First-principles data

formula & symmetry & functional & remark & result \\
\hline
YHg & Pm$\bar{3}$m, #221 & r2SCAN & - & reflection dip wavelength λ$_{dip}$ 670 nm; reflectance at the dip 48 % \\
C$_{16}$H$_{14}$Cl$_2$Cu$_2$N$_2$O$_2$ & P2$_1$/c, #14 & r²SCAN+rVV10 & - & calculated E$_g$^dir 1.61 eV \\
ordered Mg$_2$In$_{0.5}$Ga$_{0.5}$ & C2/m, #12 & r2SCAN & - & volume-normalised absorption cross-section of a small spherical particle in water over 400–700 nm 5.3 μm²/μm³; volume-normalised absorption cross-section of a small spherical particle in water over 700–1350 nm 2.3 μm²/μm³ \\
RaSrHfSnO$_6$ & F$\bar{4}$3m, #216 & HSE06 & - & calculated E$_g$^dir 5.57 eV; calculated electronic band gap E$_g$ with SOC included 5.57 eV; calculated E$_g$^dir (with SOC) 5.57 eV \\
SrLaMgIn & P4mm & r2SCAN & - & unscreened Drude plasma energy 2.74 eV; smallest eigenvalue of the unscreened plasma frequency tensor 2.42 eV; lowest bulk plasmon energy 9.94 eV; −ε$_1$/ε$_2$ at 633 nm 0.34; percentage of solar radiation absorbed by an opaque slab 40 %; visible light transmittance of a 10 nm film 29 % \\
CaFe$_4$Si$_6$ & I$\bar{4}$2m, #121 & r2SCAN & - & hole eff. mass (ab plane) 2.3 m_e; c-axis hole effective mass 1.8 m_e \\
C$_{10}$H$_{18}$N$_2$O$_8$Zn & P2$_1$/c, #14 & r²SCAN+rVV10 & - & energy above the convex hull 180 meV/atom; E$_{coh}$ per atom 4.47 eV/atom; D$_{calc}$ 1.70 g cm⁻³ \\
C$_{12}$H$_8$MnN$_4$S$_2$ & C2/c, #15 & r²SCAN+rVV10 shifted to the HSE06 gap & - & RI at 589 nm (42° from the c axis) 1.70; index of refraction along b at a wavelength of 589 nm 1.95; principal refractive index at 589 nm (41° from a) 2.11 \\
Ni$_5$AgZn$_6$ & Cmmm, #65 & r2SCAN & - & n(Ni 3d) per atom summed over filled states 9.1; normalized first moment of the occupied Ni 3d projected density of states about E$_F$ -1.76 eV; n(Ag 4d) per atom summed over filled states 9.8; normalized first moment of the occupied Ag 4d projected density of states about E$_F$ -5.82 eV; n(Zn 3d) per atom summed over filled states 10; normalized first moment of the occupied Zn 3d projected density of states about E$_F$ -7.56 eV \\
BaPa$_2$F$_{11}$ & Ibam, #72 & r2SCAN & - & unsigned on-site spin magnetic moment (Pa, w/ SOC) 0.34 μB; total spin moment M$_{spin}$ with spin–orbit coupling (SOC) 0.85 μB per formula unit \\
Zr$_3$Ti$_2$Zn$_3$ & Immm, #71 & r2SCAN & - & total magnetic moment per atom 0.17 Bohr magnetons per atom \\
Mg$_2$Au$_2$Zn & P4/mbm, #127 & r2SCAN & - & volume-normalised absorption cross-section of a small spherical particle in water over 400–700 nm 12 μm²/μm³; volume-normalised absorption cross-section of a small spherical particle in water over 700–1350 nm 1.2 μm²/μm³ \\
EuIr$_2$B$_2$ & Fddd, #70 & r2SCAN & - & optical dielectric constant (real part, 633 nm) 6.4; imaginary relative permittivity (2nk) at 633 nm 11 \\
Ni$_9$Zn$_2$Al & P4/mmm, #123 & r2SCAN & - & magnetic polarization J 0.33 T; P(E$_F$) -63 % \\
Ni4SnSe8 & F-43m & r2SCAN & - & principal EFG component V$_{zz}$ at the Ni site -0.38 ×10²¹ V/m²; η$_Q$(Ni) 0.59; magnitude of C$_Q$(Ni) 1.48 MHz; frequency of the uppermost Ni NQR line 0.779 MHz; principal EFG component V$_{zz}$ at the Sn site -0.49 ×10²¹ V/m²; η$_Q$(Sn) 0.00 \\
Pd$_8$ZnIn$_2$ & C2/m, #12 & r2SCAN & - & V/N 15.7 Å³ per atom \\
Sr$_2$Cu$_4$GeP$_3$ & P$\bar{4}$m2, #115 & r2SCAN & - & bulk modulus K 91 GPa \\
Ca$_3$Si$_2$As$_4$ & P2$_1$/c, #14 & r2SCAN & - & CB effective mass m$_e$* at 14° from the a* direction 0.32 m_e; electron m* at 14° relative to the c axis 0.63 m_e; effective mass of electrons along the crystallographic b axis 1.1 m_e \\
Ca3Mg7Zn4 & C2/m & r2SCAN & metallic, and in good metals electrons carry most of the heat & K/G 2.65; longitudinal sound velocity v$_L$ 4.59 km/s; transverse elastic wave velocity v$_t$ 2.30 km/s; average elastic wave velocity v$_m$ 2.58 km/s; Debye temperature 269 K; minimum lattice thermal conductivity κ$_{min}$ 0.63 W m⁻¹ K⁻¹ \\
Rb$_3$CdSn$_4$ & Pmmn, #59 & r2SCAN & - & product of resistivity and electron mean free path along the least favourable axis 279 ×10⁻¹⁶ Ω m² \\
Fe3Co2Al3 & R3m & r2SCAN & - & formation energy from the elements -0.25 eV/atom \\
RbTl$_2$I$_3$ & I4/mmm, #139 & r²SCAN shifted to the HSE06 gap + spin-orbit coupling & - & n(E ⊥ c) at 589 nm 2.40; refractive index n$_c$ at 589 nm 2.34 \\
monoclinic europous iodide & - & r²SCAN+rVV10 & - & calculated E$_g$^dir 1.42 eV; calculated electronic band gap E$_g$ with SOC included 1.10 eV \\
SrPdPt$_2$Si$_2$ & P$\bar{3}$m1, #164 & r2SCAN & - & mean atoms-in-molecules (AIM) basin volume for Sr 18.8 Å3; mean atoms-in-molecules (AIM) basin volume for Pd 15.1 Å3; mean atoms-in-molecules (AIM) basin volume for Pt 25.4 Å3; mean atoms-in-molecules (AIM) basin volume for Si 13.3 Å3 \\